Simulation summary

compound; system; method; remark; spin splitting of the conduction band edge (minority minus majority) [eV]
Si:V (Fd-3m, 3.12 at.% substitutional, N_V = 1.5×10²¹ cm⁻³); periodic neutral impurities, r2SCAN lattice of the undoped host, spin-orbit coupling neglected; HSE06 on r²SCAN geometries; "not checked against measurements; unreliable, as the coarse k-mesh may polarize the carriers falsely; its carriers are neither clearly free nor bound"; -0.027